We ran r²SCAN+rVV10 on MeNH2 adsorbed on bare Cu(111) (undissociated, 1.14 molecules/nm²) and found that its shortest bond from adsorbate N to surface Cu is 2.08 Å, its largest Δd(C-N) on adsorption is 0.014 Å, its largest Δd(C-H) on adsorption is -0.007 Å and its largest Δd(N-H) on adsorption is 0.005 Å.
We ran r²SCAN molecular dynamics on a recoiling Si atom in SiGe in F-43m (bonded to 4 Ge, 144-atom cell at 0 K, kicked about 3° off [100], 53° from pointing at a bonded neighbour, on a line that passes 1.8 Å from the Ge atom 4.2 Å ahead, one trajectory after a recoil of 18.8 eV) and found that its E<sub>pot</sub>(t = 416.15 fs) − E<sub>pot</sub>(perfect crystal) is 12.92 eV and its E<sub>pot</sub>(t = 622.75 fs) − E<sub>pot</sub>(perfect crystal) is 11.47 eV.
We ran RPBE ΔSCF on r²SCAN+rVV10 geometries on a C atom (bonded to 3 H and N; one of 3 alike) of intact adsorbed NMe3 on Ru(0001) with a quarter monolayer of atomic oxygen adsorbed at hcp hollows in a (2×2) arrangement (adsorbed at an areal density of 0.99/nm²) (remark: not checked against measurements) and found that its core-level C 1s binding-energy shift (relative to C bonded to 3 H and N in gaseous NMe3, after adding the adsorbate-free surface's work function) is -0.86 eV.
When the SnS<sub>2</sub>/Ga<sub>2</sub>S<sub>3</sub> heterobilayer with polar α-In<sub>2</sub>Se<sub>3</sub>-type Ga<sub>2</sub>S<sub>3</sub> (1×1 on 1×1 supercell, polar layer strained to match, on reversing its polarization from pointing away from SnS<sub>2</sub> to pointing toward it) is calculated with rev-vdW-DF2 (remark: not checked against measurements), the ΔE/A is 0.81 meV Å⁻², the change in the vacuum electrostatic potential offset V<sub>top</sub> − V<sub>bottom</sub> is 2.635 V, the valence-band offset shift Δ[E<sub>v</sub>(SnS<sub>2</sub>) − E<sub>v</sub>(polar layer)] is -1.315 eV, the shift in CB offset, SnS<sub>2</sub> edge minus polar-layer edge is -1.504 eV and the change in the atom-averaged electrostatic potential difference V(SnS<sub>2</sub>) − V(polar layer) is 1.274 V.